monoclinic SnCl3 in C2/m, monoclinic (at 2 gigapascals) was studied in PET-OMAD-S+D3(BJ) (machine-learned potential) (remark: doubtful: the cells may differ in a second way, such as a distortion that only some of them made, so their differences needn't come from the stated change; without LO-TO splitting), where its maximum zone-center phonon frequency (no LO-TO splitting) equals 381 1/cm.